murdochite (PbCu6O8) | r²SCAN | maximum atomic magnetic moment μ_max: 0.55 μ_B | Js: 0.00 T | magnetic energy difference ΔE = E_other − EFM (lowest-energy other order): -83 meV per magnetic atom
Ti2Mn3Ga (C2/m, #12) | r²SCAN | maximum atomic magnetic moment μ_max: 3.03 μ_B | Js: 0.00 T | magnitude of the spin polarisation P at the Fermi energy: 0.0 %
NiCN2 (P63/mmc, #194) | r²SCAN | maximum atomic magnetic moment μ_max: 1.48 μ_B | Js: 0.00 T | magnetic energy difference ΔE = E_other − EFM (lowest-energy other order): -154 meV per magnetic atom
Ni7O8 (C2/m, #12) | PBE+U (remark: the magnetic order is undecided) | maximum atomic magnetic moment μ_max: 1.67 μ_B | Js: 0.62 T | magnitude of the spin polarisation P at the Fermi energy: 100 % | magnetic energy difference ΔE = E_other − EFM (lowest-energy other order): -15 meV per magnetic atom
Cs2Ba2V3F12 (P-3, #147) | r2SCAN+U | maximum atomic magnetic moment μ_max: 2.24 μ_B | Js: 0.00 T | magnetic energy difference ΔE = E_other − EFM (lowest-energy other order): -71.1 meV per magnetic atom
PbVO3 (P4mm) | r²SCAN | maximum atomic magnetic moment μ_max: 0.69 μ_B | Js: 0.00 T | magnetic energy difference ΔE = E_other − EFM (lowest-energy other order): -19 meV per magnetic atom
NiMn2F6 (R3, #146) | r2SCAN+U | maximum atomic magnetic moment μ_max: 4.22 μ_B | Js: 0.78 T | magnetic energy difference ΔE = E_other − EFM (lowest-energy other order): -25.3 meV per magnetic atom
GdBiO3 (R-3, #148) | r²SCAN | maximum atomic magnetic moment μ_max: 6.85 μ_B | Js: 0.00 T | magnetic energy difference ΔE = E_other − EFM (lowest-energy other order): -3 meV per magnetic atom